We ran ωB97X-D3(BJ) on the gas-phase MoO2Cl2 + In(CH3)3 ligand-exchange product complex before dissociation into MoO2(CH3)Cl and In(CH3)2Cl (S = 0) and found that its In-Cl distance (bond that the reaction forms) is 2.51 Å and its In-Cl Mayer bond order (bond that the reaction forms) is 0.46.